DFT results

GdMoO₄Br [P1̄, #2], T/K = 300 by r²SCAN -> phonon frequency below which 50% of the heat is carried for a grain size of 100 nm 47 cm-1, phonon frequency below which 90% of the heat is carried for a grain size of 100 nm 282 cm-1
boron subarsenide (B₆As), T/K = 600 by r²SCAN -> phonon frequency below which 50% of the heat is carried for a grain size of 100 nm 196 cm-1, phonon frequency below which 90% of the heat is carried for a grain size of 100 nm 449 cm-1
Tl₂Te₃O₇ [P1̄, #2], T/K = 300 by r²SCAN -> phonon frequency below which 50% of the heat is carried for a grain size of 100 nm 46 cm-1, phonon frequency below which 90% of the heat is carried for a grain size of 100 nm 563 cm-1
Cu₂SiSe₂S [Cmc2₁, #36], T/K = 300 by r²SCAN -> phonon frequency below which 50% of the heat is carried for a grain size of 100 nm 41 cm-1, phonon frequency below which 90% of the heat is carried for a grain size of 100 nm 90 cm-1
Na₄UO₅ [I4/m, #87], T/K = 300 by r²SCAN -> phonon frequency below which 50% of the heat is carried for a grain size of 100 nm 77 cm-1, phonon frequency below which 90% of the heat is carried for a grain size of 100 nm 445 cm-1
Ba₄Mn₃O₁₀ [Cmce, #64], T/K = 600 by r2SCAN+U -> phonon frequency below which 50% of the heat is carried for a grain size of 100 nm 62 cm-1, phonon frequency below which 90% of the heat is carried for a grain size of 100 nm 372 cm-1
KCeSiS₄ [P2₁, #4], T/K = 600 by r2SCAN+rVV10 -> phonon frequency below which 50% of the heat is carried for a grain size of 100 nm 35 cm-1, phonon frequency below which 90% of the heat is carried for a grain size of 100 nm 192 cm-1
YSiTe₃ [P3̄1m, #162], T/K = 300 by r2SCAN+rVV10 -> phonon frequency below which 50% of the heat is carried for a grain size of 100 nm 39 cm-1, phonon frequency below which 90% of the heat is carried for a grain size of 100 nm 89 cm-1